Computed values

r2SCAN+rVV10 predicts that CaOF (space group #12) has an effective mass of electrons of 1.29 m0.

PET-OMAD-S (machine-learned potential) gives Sr8InN4 (space group #166) a G_VRH of 10.47 GPa, a Young's modulus (Voigt–Reuss–Hill average) of 26.90 GPa, an elastic stiffness constant C11 of 60.82 GPa, an elastic stiffness constant C12 of 19.44 GPa, an elastic stiffness constant C13 of 7.11 GPa and an elastic stiffness constant C33 of 23.32 GPa.

N12 predicts that NaAuSe (space group Cmme) has a lowest Γ-point phonon frequency excluding acoustic modes (imaginary reported as negative) of 47.00 1/cm, an average electronic part of the relative permittivity of 5.372 and an orientationally averaged refractive index in the long-wavelength limit of 2.318.

PBEsol+SOC predicts that VBr3 (space group #12) (spins alternating (100) planes) (remark: doubtful: it includes the strain energy of another functional's geometry) has an energy relative to the solution obtained from ferromagnetic initial spins of 72.39 meV per V atom.

LDA+U predicts that MgVGaO4 (space group #74) has a DOS within ~0.4 eV of EF of 0.239 states/eV per atom, a DOS spin polarization near EF of 100 % and a largest local magnetic moment (spin contribution) of 1.842 μ_B.

r2SCAN predicts that Zn7S3Se4 (space group #44) has a directional harmonic mean hole mass ⟨1/mh*⟩⁻¹ of 0.369 m0.

HSE06 predicts that K2Cd (space group #191) has a lowest Γ-point phonon frequency excluding acoustic modes (imaginary reported as negative) of -36.90 1/cm.

PET-OMat-S (machine-learned potential) gives Hf2Ni4ZnGa (space group #164) (-0.8% uniaxial strain along [1-100]) an energy difference ΔE with respect to the unstrained lattice of 0.484 meV atom⁻¹ and an axial stress under uniaxial loading (tensile positive) of -1.375 GPa.

LDA predicts that TaMnIr2 (space group #47) (at 8 GPa) (remark: not the ground state) has a DOS within ~0.4 eV of EF of 0.891 states/eV per atom and a largest local magnetic moment (spin contribution) of 1.656 μ_B.

PBEsol gives CoNi3 (space group #59) a magnetization M of 0.95 Bohr magnetons per atom. In the lab, CoNi3 (Fm-3m) shows a saturation moment per atom of 0.9 μB (extrapolated to 0 K and infinite field, magnetic induction).

r2SCAN+rVV10 gives FeNi9Cu2 (space group #123) a DOS within ~0.4 eV of EF of 0.894 states/eV per atom, a DOS spin polarization near EF of -64.74 % and a largest local magnetic moment (spin contribution) of 3.124 μ_B.

MACE-MPA-0+D3(BJ) (machine-learned potential) gives SnSeO (space group P31) a volume of 24.6 A^3/atom.

r2SCAN gives TiNi2 (space group #71) (on the lattice of VNi2) a DOS within ~0.2 eV of EF of 0.699 states/eV per atom and an average band velocity magnitude at EF of 3.740 10⁵ m/s.

SevenNet-l3i5 (machine-learned potential) predicts that Ag3Cu3Al (space group #160) has a lowest Γ-point phonon frequency excluding acoustic modes (imaginary reported as negative) of 37.60 1/cm.

PBEsol+DMFT gives Mo2SnB (space group #160) a maximum dynamically screened moment of a d shell in the paramagnetic state of 0.109 μ_B, a maximum equal-time d-shell moment of 1.742 μ_B and a ratio of the quasiparticle effective mass to the band mass of 1.099.

MACE-MPA-0 (machine-learned potential) predicts that PdSnBiSb (space group #6) (remark: doubtful: it relaxed to a cell whose proportions differ from the given one's by over 8%) has a lowest Γ-point phonon frequency excluding acoustic modes (imaginary reported as negative) of 20.05 1/cm.